ScInGa2O6 (P3m1), +1% biaxial strain in the (0001) plane, other dimensions held by PET-OMat-S+D3(BJ) (machine-learned potential) → total energy per atom referenced to zero strain 3.093 meV atom⁻¹, mean biaxial stress (tension positive) 4.117 GPa
ordered CoGe₀.₅Si₀.₅ (P2₁, monoclinic), shear strain of +4.5% between the [001] and [010] directions by DFT-LDA → total energy per atom referenced to zero strain 8.014 meV atom⁻¹, shear stress component 5.147 GPa
CsH₂PO₄ (P2₁/m, monoclinic), +1.5% biaxial strain parallel to (001), zero out-of-plane strain by PET-MAD-S 1.6 (machine-learned potential) → total energy per atom referenced to zero strain 1.327 meV atom⁻¹, mean biaxial stress (tension positive) 0.929 GPa
Mg₂CdZnSe₄ (Pm, monoclinic), under uniaxial strain of +2% in the [100] direction by r2SCAN+D3(BJ) → total energy per atom referenced to zero strain 2.254 meV atom⁻¹, uniaxial stress σ (positive in tension) 1.438 GPa
TaInPCl, 2D sheet, in-plane ε_xx = ε_yy = -1.5% by DFT (PBE) → total energy per atom referenced to zero strain 5.233 meV atom⁻¹, average in-plane stress (tensile positive) -2.341 N/m
InGa₂Sb₃ (Imm2, orthorhombic), -1% biaxial strain parallel to (001) by PET-MAD-S 1.6 (machine-learned potential) → total energy per atom referenced to zero strain 1.320 meV atom⁻¹, mean biaxial stress (tension positive) -0.696 GPa
GeSi₂ (Cm, monoclinic), under uniaxial strain of +1% in the [100] direction by PET-MAD-S 1.6 (machine-learned potential) → total energy per atom referenced to zero strain 0.845 meV atom⁻¹, uniaxial stress σ (positive in tension) 1.322 GPa
PdNi₃Ge₂Si₂ (Pm, monoclinic), +1.6% biaxial strain parallel to (100) by DFT-LDA (remark: doubtful) → total energy per atom referenced to zero strain 5.412 meV atom⁻¹
HfSTe, 2D sheet, in-plane ε_xx = ε_yy = +0.5% by MS2 → total energy per atom referenced to zero strain 0.025 meV atom⁻¹, average in-plane stress (tensile positive) 0.354 N/m
LaOBiS2, sheet, +2% biaxial strain in its plane by PET-MAD-S 1.6+D3(BJ) (machine-learned potential) → total energy per atom referenced to zero strain 8.079 meV atom⁻¹, average in-plane stress (tensile positive) 3.790 N/m
Zn₄SnSiO₈ (I4̄, tetragonal), -1% biaxial strain parallel to (110) by rigid-ion Morse (force field) → total energy per atom referenced to zero strain 1.385 meV atom⁻¹, mean biaxial stress (tension positive) -1.790 GPa
SnSi₂Ge₃ (Cc, monoclinic), -0.75% biaxial strain parallel to (001) by PET-MAD-S 1.6 (machine-learned potential) → total energy per atom referenced to zero strain 1.190 meV atom⁻¹, mean biaxial stress (tension positive) -1.126 GPa
B2 RuAl (Pm3̄m, cubic), under uniaxial strain of -2.4% in the [110] direction by PET-MAD-S 1.6 (machine-learned potential) → total energy per atom referenced to zero strain 7.237 meV atom⁻¹, uniaxial stress σ (positive in tension) -7.242 GPa
TiO₂ (P3₂21, trigonal), -1.6% biaxial strain parallel to (0001) by PET-OMAD-S (machine-learned potential) → total energy per atom referenced to zero strain 1.973 meV atom⁻¹, mean biaxial stress (tension positive) -1.005 GPa
Hf₂Zr₂CN₃ (Imm2, orthorhombic), +2% biaxial strain parallel to (010) by PET-OMAD-S (machine-learned potential) → total energy per atom referenced to zero strain 16.06 meV atom⁻¹, mean biaxial stress (tension positive) 10.40 GPa
ZnSiO₃ (Imm2, orthorhombic), +2.4% [100] uniaxial strain, lateral dimensions fixed by SevenNet-l3i5+D3(BJ) (machine-learned potential) → total energy per atom referenced to zero strain 6.110 meV atom⁻¹, uniaxial stress σ (positive in tension) 9.023 GPa
TiS₂ (P3̄m1, trigonal), +3% biaxial strain parallel to (0001) by r2SCAN+rVV10 → total energy per atom referenced to zero strain 17.99 meV atom⁻¹, mean biaxial stress (tension positive) 4.921 GPa
rutile SnO₂, -2% biaxial strain parallel to (001) by rigid-ion Morse (force field) → total energy per atom referenced to zero strain 12.69 meV atom⁻¹, mean biaxial stress (tension positive) -8.709 GPa
NaCl, under uniaxial strain of +1% in the [001] direction by revPBE → total energy per atom referenced to zero strain -0.020 meV atom⁻¹, uniaxial stress σ (positive in tension) 0.299 GPa
Sn₂Si₃CGe₄ (Imm2, orthorhombic), +2% biaxial strain parallel to (001) by GFN1-xTB (tight binding) → total energy per atom referenced to zero strain 5.494 meV atom⁻¹, mean biaxial stress (tension positive) 1.991 GPa
C (Fmmm, orthorhombic), under uniaxial strain of -1% in the [100] direction by rev-vdW-DF2 → total energy per atom referenced to zero strain 2.895 meV atom⁻¹, uniaxial stress σ (positive in tension) -10.32 GPa
FeB-type YNi (Pnma), +1.6% biaxial strain in the (001) plane by MACE-MPA-0 (machine-learned potential) → total energy per atom referenced to zero strain 3.091 meV atom⁻¹, mean biaxial stress (tension positive) 1.491 GPa
TiCo₂Al₂ (I4mm, tetragonal), under uniaxial strain of +2% in the [100] direction by PET-OMAD-S (machine-learned potential) → total energy per atom referenced to zero strain 2.711 meV atom⁻¹, uniaxial stress σ (positive in tension) 3.308 GPa
ordered MoSe₀.₅S₁.₅, 2D sheet, in-plane ε_xx = ε_yy = +1.6% by DFT (PBE) → total energy per atom referenced to zero strain 7.289 meV atom⁻¹, average in-plane stress (tensile positive) 2.355 N/m